Simulation summary

Compound, Space group, Theory, Remark, Result
C14H8N4S2, P21/c, r2SCAN+rVV10, -, nearest neighbours (C–H) 1.08 Å; nearest neighbours (C–N) 1.33 Å; nearest neighbours (C–C) 1.38 Å; nearest neighbours (C–S) 1.72 Å
La5CO4, Immm, r2SCAN meta-GGA, -, nearest neighbours (La–O) 2.54 Å; nearest neighbours (La–C) 2.61 Å
MoV10, C2/m, r2SCAN meta-GGA, -, nearest neighbours (V–V) 2.53 Å; nearest neighbours (V–Mo) 2.60 Å
AcPuRb2Te4, P2/m, r2SCAN+rVV10, -, nearest neighbours (Pu–Te) 3.19 Å; nearest neighbours (Ac–Te) 3.32 Å; nearest neighbours (Rb–Te) 3.61 Å
B2CaCeO6, R-3, r2SCAN meta-GGA, -, nearest neighbours (B–O) 1.38 Å; nearest neighbours (Ce–O) 2.27 Å; nearest neighbours (Ca–O) 2.37 Å
IrSi2Zr2, P4/mbm, r2SCAN meta-GGA, -, nearest neighbours (Si–Si) 2.40 Å; nearest neighbours (Ir–Si) 2.44 Å; nearest neighbours (Zr–Si) 2.74 Å
Cl5InTl2, C2/c, r2SCAN+rVV10, -, nearest neighbours (In–Cl) 2.47 Å; nearest neighbours (Tl–Cl) 3.08 Å
Br9CdCs3Cu2, P-3m1, r2SCAN+U+rVV10, -, nearest neighbours (Cu–Br) 2.58 Å; nearest neighbours (Cd–Br) 2.74 Å; nearest neighbours (Cs–Br) 3.71 Å
HgTi2I6, C2/m, r2SCAN+U+rVV10, -, nearest neighbours (Ti–I) 2.78 Å; nearest neighbours (Hg–I) 3.64 Å
BiMg3Sb, P21/m, r2SCAN+rVV10, -, nearest neighbours (Mg–Bi) 2.83 Å; nearest neighbours (Mg–Sb) 2.90 Å
Gd(TeO3)F, P21/m, r2SCAN meta-GGA, -, nearest neighbours (Te–O) 1.84 Å; nearest neighbours (Gd–F) 2.24 Å
Co2O24P6Ti3V, P1, r2SCAN+U, -, nearest neighbours (P–O) 1.49 Å; nearest neighbours (Ti–O) 1.87 Å; nearest neighbours (V–O) 1.92 Å; nearest neighbours (Co–O) 2.13 Å
Ca2InNSn, P4/mmm, r2SCAN meta-GGA, -, nearest neighbours (In–N) 2.34 Å; nearest neighbours (Ca–N) 2.41 Å; nearest neighbours (Ca–Sn) 3.36 Å
Ni3RhSc2, R-3m, r2SCAN meta-GGA, -, nearest neighbours (Ni–Ni) 2.42 Å; nearest neighbours (Ni–Rh) 2.51 Å; nearest neighbours (Sc–Rh) 2.85 Å
CsLiB2Cl8, R-3, r2SCAN+rVV10, -, nearest neighbours (B–Cl) 1.86 Å; nearest neighbours (Li–Cl) 2.61 Å; nearest neighbours (Cs–Cl) 3.51 Å
Pt2Zn, P2/m, r2SCAN meta-GGA, -, nearest neighbours (Pt–Zn) 2.60 Å
BiGa2Sb, I-42d, r2SCAN+rVV10, -, nearest neighbours (Ga–Sb) 2.65 Å; nearest neighbours (Ga–Bi) 2.73 Å
AuPd8Y3, R3m, r2SCAN meta-GGA, -, nearest neighbours (Pd–Pd) 2.64 Å; nearest neighbours (Y–Pd) 2.95 Å; nearest neighbours (Pd–Au) 3.04 Å
Ag3Cd4, Immm, r2SCAN meta-GGA, -, nearest neighbours (Ag–Cd) 2.91 Å
C12H16O5, P-1, r2SCAN+rVV10, -, nearest neighbours (H–O) 0.98 Å; nearest neighbours (C–H) 1.08 Å; nearest neighbours (C–C) 1.39 Å; nearest neighbours (C–O) 1.42 Å
GaSiY3, Cmmm, r2SCAN meta-GGA, -, nearest neighbours (Si–Si) 2.44 Å; nearest neighbours (Ga–Ga) 2.57 Å; nearest neighbours (Y–Ga) 3.00 Å; nearest neighbours (Y–Si) 3.05 Å
FrRb3I4, Cmmm, r2SCAN+rVV10, -, nearest neighbours (Rb–I) 3.62 Å; nearest neighbours (Fr–I) 3.83 Å
Fe2Ni5Zr2, C2/m, r2SCAN meta-GGA, -, nearest neighbours (Fe–Fe) 2.32 Å; nearest neighbours (Fe–Ni) 2.40 Å; nearest neighbours (Ni–Ni) 2.40 Å; nearest neighbours (Zr–Ni) 2.71 Å
Cr2MnSe6Tl2, C2/m, r2SCAN meta-GGA, -, nearest neighbours (Mn–Se) 2.52 Å; nearest neighbours (Cr–Se) 2.54 Å; nearest neighbours (Tl–Se) 3.22 Å
CuF5Fe, P-1, r2SCAN+U, -, nearest neighbours (Cu–F) 1.87 Å; nearest neighbours (Fe–F) 1.92 Å
CuPd3Pt, P21/m, r2SCAN meta-GGA, -, nearest neighbours (Pd–Pt) 2.66 Å; nearest neighbours (Pd–Cu) 2.69 Å; nearest neighbours (Pd–Pd) 2.69 Å
GeRh3Y2, R-3m, r2SCAN meta-GGA, -, nearest neighbours (Rh–Ge) 2.54 Å; nearest neighbours (Y–Rh) 2.90 Å
AgRh2Y6, Immm, r2SCAN meta-GGA, -, nearest neighbours (Rh–Rh) 2.64 Å; nearest neighbours (Y–Rh) 2.71 Å; nearest neighbours (Y–Ag) 3.07 Å
Br6GeSc4, Pbam, r2SCAN+rVV10, -, nearest neighbours (Sc–Ge) 2.57 Å; nearest neighbours (Sc–Br) 2.73 Å
HoRu2Si2, I4/mmm, r2SCAN meta-GGA, -, nearest neighbours (Ru–Si) 2.36 Å; nearest neighbours (Ho–Ru) 3.15 Å
Y2AgNpO8, C2/m, r2SCAN meta-GGA, "Its Ag is formally divalent, but has no moment here. Opposed spins weren't tried, and may lie lower and have a far wider gap, so this state and its values may be false", nearest neighbours (Np–O) 1.86 Å; nearest neighbours (Ag–O) 2.00 Å; nearest neighbours (Y–O) 2.20 Å
Cu3LiS4Ti, P-43m, r2SCAN meta-GGA, -, nearest neighbours (Ti–S) 2.27 Å; nearest neighbours (Cu–S) 2.34 Å; nearest neighbours (Li–S) 2.47 Å